First-principles data

Task: estimate the r2SCAN+D3(BJ) result for TiHf2S4Se2 (space group Cm, no. 8) (+1% biaxial strain in the (001) plane, other dimensions held).
Answer: computed band gap 0.59 eV

Q: What does DFT (r2SCAN) give for InKCl3 (space group R-3, no. 148)?
A: The bulk modulus is 18 GPa.

Task: estimate the DFT-PBEsol result for Fe7CaO12 (space group Im-3, no. 204) (remark: not the ground state).
Answer: density of states within about 0.4 eV of the Fermi level 0.829 states/eV per atom, spin polarisation near the Fermi level -79.64 % and largest spin moment on one atom 2.633 μB

Q: What does DFT-PBEsol give for Mg4Co2NiZn (space group R-3m) (remark: without LO-TO splitting)?
A: The highest zone-center phonon is 317 cm-1.

Task: estimate the PET-OMat-S (machine-learned potential) result for Ni2USi2 (space group P4/nmm, no. 129) (remark: without LO-TO splitting).
Answer: highest zone-center phonon 379 cm-1

Task: estimate the DFT (LDA) result for Sc2Mg2S3Te2 (space group P-3m1, no. 164).
Answer: formation energy -1.32 eV/atom

Q: What does DFT-PBEsol give for ScGdY2S6 (space group C2/m, no. 12)?
A: The formation energy is -2.09 eV/atom.

Q: What does DFT-PBEsol give for Y2Fe8SiGe (space group Immm)?
A: The formation energy is -0.33 eV/atom.

Task: estimate the hybrid DFT (HSE06) result for RbCuGe2 (space group P42/mmc).
Answer: lattice constant a 6.648 Å and mean distance from the Ge site to its first shell of neighbours 2.144 Å

Q: What does DFT (r2SCAN) give for TiCaF6 (space group Fm-3m, no. 225) (+2% biaxial strain in the (001) plane)?
A: The energy relative to the unstrained cell is 5.924 meV/atom and the mean in-plane stress, positive in tension is 3.079 GPa.

Task: estimate the Stillinger-Weber (force field) result for Zn3HgCdTe5 (space group R3m, no. 160).
Answer: lowest optical phonon at the zone centre (negative if imaginary) 27.10 cm⁻¹

Task: estimate the OFR2 result for BaIrIn2 (space group Cmcm) (at 2 GPa).
Answer: density of states within about 0.2 eV of the Fermi level 0.471 states/eV per atom